Crystal	Symmetry	System	Method	Density of states N(E) averaged over approximately E$_{F}$ ± 0.4 eV [states/eV per atom]	Spin polarization near E$_{F}$ [%]	net magnetic moment of the simulation cell (spin only) [Bohr magnetons]	Highest spin moment of any atom [Bohr magnetons]
ZrVS$_{4}$	Pc	Br substitutional on S (site 3 of 4), site fraction 1/16	DFT-PBEsol	0.300	80.40	5	1.299